Simulation summary

## monoclinic intermetallic Ca2Au2Sn3 [C2/m, no. 12]
r2SCAN results
imaginary part of the interband dielectric function at 0.5 eV: 78
imaginary part of the interband dielectric function at 0.75 eV: 50
imaginary part of the interband dielectric function at 1 eV: 32
imaginary part of the interband dielectric function at 1.25 eV: 23
imaginary part of the interband dielectric function at 1.5 eV: 21
imaginary part of the interband dielectric function at 2 eV: 16

## hexagonal ordered BaMg1.5Cd0.5 [P6_3/mmc, no. 194]
r2SCAN results
imaginary part of the interband dielectric function at 3 eV: 7.2
imaginary part of the interband dielectric function at 5 eV: 2.2

## trigonal intermetallic Rh2PdIn3 [P-3m1, no. 164]
r2SCAN results
imaginary part of the interband dielectric function at 0.5 eV: 85
imaginary part of the interband dielectric function at 0.75 eV: 23
imaginary part of the interband dielectric function at 1 eV: 12
imaginary part of the interband dielectric function at 1.25 eV: 9.7
imaginary part of the interband dielectric function at 1.5 eV: 9.1
imaginary part of the interband dielectric function at 2 eV: 11

## Mg3Pd2Sn3 [Cmcm]
r2SCAN results
imaginary part of the interband dielectric function at 0.5 eV: 78
imaginary part of the interband dielectric function at 0.75 eV: 33
imaginary part of the interband dielectric function at 1 eV: 26
imaginary part of the interband dielectric function at 1.25 eV: 21
imaginary part of the interband dielectric function at 1.5 eV: 24
imaginary part of the interband dielectric function at 2 eV: 19

## hexagonal Ta3AsTe3 [P6_3/m, no. 176]
r2SCAN results
imaginary part of the interband dielectric function at 3 eV: 10
imaginary part of the interband dielectric function at 5 eV: 11

## hexagonal Nb4SnC2P [P-6m2, no. 187]
r2SCAN results
imaginary part of the interband dielectric function at 0.5 eV: 74
imaginary part of the interband dielectric function at 0.75 eV: 45
imaginary part of the interband dielectric function at 1 eV: 34
imaginary part of the interband dielectric function at 1.25 eV: 23
imaginary part of the interband dielectric function at 1.5 eV: 23
imaginary part of the interband dielectric function at 2 eV: 18

## Sc2CuZn2 [C2/m]
r2SCAN results
imaginary part of the interband dielectric function at 3 eV: 9.0
imaginary part of the interband dielectric function at 5 eV: 8.1

## Hf6NiRh5 [Immm]
r2SCAN results
imaginary part of the interband dielectric function at 3 eV: 9.4
imaginary part of the interband dielectric function at 5 eV: 13

## Y6AlSe3S2 [C2/m]
r2SCAN results
imaginary part of the interband dielectric function at 0.5 eV: 42
imaginary part of the interband dielectric function at 0.75 eV: 23
imaginary part of the interband dielectric function at 1 eV: 15
imaginary part of the interband dielectric function at 1.25 eV: 13
imaginary part of the interband dielectric function at 1.5 eV: 11
imaginary part of the interband dielectric function at 2 eV: 6.7

## orthorhombic hafnium arsenide (Hf2As) [Pnma, no. 62]
r2SCAN results
imaginary part of the interband dielectric function at 0.5 eV: 38
imaginary part of the interband dielectric function at 0.75 eV: 30
imaginary part of the interband dielectric function at 1 eV: 27
imaginary part of the interband dielectric function at 1.25 eV: 25
imaginary part of the interband dielectric function at 1.5 eV: 27
imaginary part of the interband dielectric function at 2 eV: 20

## orthorhombic intermetallic W5Al [Cmmm, no. 65]
r2SCAN results
imaginary part of the interband dielectric function at 3 eV: 19
imaginary part of the interband dielectric function at 5 eV: 17

## tetragonal intermetallic MgBi2 [P4/nmm, no. 129]
r2SCAN+rVV10 results
imaginary part of the interband dielectric function at 3 eV: 19
imaginary part of the interband dielectric function at 5 eV: 4.7

## monoclinic hafnium zirconium carbide (HfZrC) [C2/m, no. 12]
r2SCAN results
imaginary part of the interband dielectric function at 0.5 eV: 27
imaginary part of the interband dielectric function at 0.75 eV: 28
imaginary part of the interband dielectric function at 1 eV: 27
imaginary part of the interband dielectric function at 1.25 eV: 24
imaginary part of the interband dielectric function at 1.5 eV: 19
imaginary part of the interband dielectric function at 2 eV: 13

## hexagonal intermetallic Zr2Fe3Ru [P6_3/mmc, no. 194]
r2SCAN results
imaginary part of the interband dielectric function at 0.5 eV: 70
imaginary part of the interband dielectric function at 0.75 eV: 56
imaginary part of the interband dielectric function at 1 eV: 44
imaginary part of the interband dielectric function at 1.25 eV: 35
imaginary part of the interband dielectric function at 1.5 eV: 35
imaginary part of the interband dielectric function at 2 eV: 30

## orthorhombic Hf3Pd4Ge2Si2 [Immm, no. 71]
r2SCAN results
imaginary part of the interband dielectric function at 0.5 eV: 56
imaginary part of the interband dielectric function at 0.75 eV: 36
imaginary part of the interband dielectric function at 1 eV: 30
imaginary part of the interband dielectric function at 1.25 eV: 24
imaginary part of the interband dielectric function at 1.5 eV: 25
imaginary part of the interband dielectric function at 2 eV: 20

## orthorhombic intermetallic Sc6RhCu2 [Immm, no. 71]
r2SCAN results
imaginary part of the interband dielectric function at 3 eV: 10
imaginary part of the interband dielectric function at 5 eV: 6.8

## monoclinic intermetallic Mg5Ag2Ga5 [C2/m, no. 12]
r2SCAN results
imaginary part of the interband dielectric function at 3 eV: 11
imaginary part of the interband dielectric function at 5 eV: 2.3

## tetragonal intermetallic Ba2Rh3PdBi4 [P-4m2, no. 115]
r2SCAN+rVV10 results
imaginary part of the interband dielectric function at 0.5 eV: 56
imaginary part of the interband dielectric function at 0.75 eV: 46
imaginary part of the interband dielectric function at 1 eV: 30
imaginary part of the interband dielectric function at 1.25 eV: 22
imaginary part of the interband dielectric function at 1.5 eV: 14
imaginary part of the interband dielectric function at 2 eV: 9.1

## hexagonal intermetallic CaPd6Al4 [P-6m2, no. 187]
r2SCAN results
imaginary part of the interband dielectric function at 0.5 eV: 92
imaginary part of the interband dielectric function at 0.75 eV: 55
imaginary part of the interband dielectric function at 1 eV: 44
imaginary part of the interband dielectric function at 1.25 eV: 25
imaginary part of the interband dielectric function at 1.5 eV: 21
imaginary part of the interband dielectric function at 2 eV: 14

## Ba2CaMg3 [P4/mmm]
r2SCAN results
imaginary part of the interband dielectric function at 0.5 eV: 67
imaginary part of the interband dielectric function at 0.75 eV: 37
imaginary part of the interband dielectric function at 1 eV: 15
imaginary part of the interband dielectric function at 1.25 eV: 9.6
imaginary part of the interband dielectric function at 1.5 eV: 11
imaginary part of the interband dielectric function at 2 eV: 11

## CaCu8P4 [I4/m]
r2SCAN results
imaginary part of the interband dielectric function at 0.5 eV: 35
imaginary part of the interband dielectric function at 0.75 eV: 13
imaginary part of the interband dielectric function at 1 eV: 8.8
imaginary part of the interband dielectric function at 1.25 eV: 11
imaginary part of the interband dielectric function at 1.5 eV: 14
imaginary part of the interband dielectric function at 2 eV: 13

## hexagonal intermetallic Pd3In2 [P6_3/mmc, no. 194]
r2SCAN results
imaginary part of the interband dielectric function at 0.5 eV: 119
imaginary part of the interband dielectric function at 0.75 eV: 53
imaginary part of the interband dielectric function at 1 eV: 38
imaginary part of the interband dielectric function at 1.25 eV: 41
imaginary part of the interband dielectric function at 1.5 eV: 34
imaginary part of the interband dielectric function at 2 eV: 19

## tetragonal intermetallic BaMg2Pt2 [I4/mmm, no. 139]
r2SCAN results
imaginary part of the interband dielectric function at 3 eV: 10
imaginary part of the interband dielectric function at 5 eV: 3.8

## orthorhombic scandium ruthenium silicide (ScRuSi2) [Pnma, no. 62]
r2SCAN results
imaginary part of the interband dielectric function at 0.5 eV: 30
imaginary part of the interband dielectric function at 0.75 eV: 21
imaginary part of the interband dielectric function at 1 eV: 21
imaginary part of the interband dielectric function at 1.25 eV: 19
imaginary part of the interband dielectric function at 1.5 eV: 16
imaginary part of the interband dielectric function at 2 eV: 20

## tetragonal lanthanum cerium mercury oxide (LaCeHgO2) [I4mm, no. 107]
r2SCAN results
imaginary part of the interband dielectric function at 3 eV: 2.5
imaginary part of the interband dielectric function at 5 eV: 6.2

## Sc4ZrRh5 [P4/mmm]
r2SCAN results
imaginary part of the interband dielectric function at 0.5 eV: 73
imaginary part of the interband dielectric function at 0.75 eV: 43
imaginary part of the interband dielectric function at 1 eV: 29
imaginary part of the interband dielectric function at 1.25 eV: 22
imaginary part of the interband dielectric function at 1.5 eV: 16
imaginary part of the interband dielectric function at 2 eV: 11

## orthorhombic zirconium niobium boride (ZrNbB2) [Amm2, no. 38]
r2SCAN results
imaginary part of the interband dielectric function at 3 eV: 15
imaginary part of the interband dielectric function at 5 eV: 13

## tetragonal intermetallic SrY2In3 [P4/mmm, no. 123]
r2SCAN results
imaginary part of the interband dielectric function at 0.5 eV: 39
imaginary part of the interband dielectric function at 0.75 eV: 44
imaginary part of the interband dielectric function at 1 eV: 32
imaginary part of the interband dielectric function at 1.25 eV: 31
imaginary part of the interband dielectric function at 1.5 eV: 24
imaginary part of the interband dielectric function at 2 eV: 20

## hexagonal intermetallic NiCu [P-6m2, no. 187]
r2SCAN results
imaginary part of the interband dielectric function at 0.5 eV: 54
imaginary part of the interband dielectric function at 0.75 eV: 44
imaginary part of the interband dielectric function at 1 eV: 35
imaginary part of the interband dielectric function at 1.25 eV: 30
imaginary part of the interband dielectric function at 1.5 eV: 28
imaginary part of the interband dielectric function at 2 eV: 21

## La8CoNi2Ir [P2/m]
r2SCAN results
imaginary part of the interband dielectric function at 3 eV: 13
imaginary part of the interband dielectric function at 5 eV: 5.3

## tetragonal intermetallic MoCrNi2 [I4/mmm, no. 139]
r2SCAN results
imaginary part of the interband dielectric function at 0.5 eV: 76
imaginary part of the interband dielectric function at 0.75 eV: 59
imaginary part of the interband dielectric function at 1 eV: 57
imaginary part of the interband dielectric function at 1.25 eV: 48
imaginary part of the interband dielectric function at 1.5 eV: 45
imaginary part of the interband dielectric function at 2 eV: 41

## trigonal cadmium lead arsenide (Cd2PbAs2) [P-3m1, no. 164]
r2SCAN+rVV10 results
imaginary part of the interband dielectric function at 3 eV: 24
imaginary part of the interband dielectric function at 5 eV: 5.7